First-principles data

Task: estimate the r2SCAN+rVV10 result for a surface Si atom (bonded to 4 O; 1.3 Å below the surface's top heavy atom; one of 10 alike) of α-quartz SiO2(10-10) with 7.6 vicinal silanols per nm².
Answer: minimum Si–O bond length 1.61 Å and Si-O bond length (max) 1.62 Å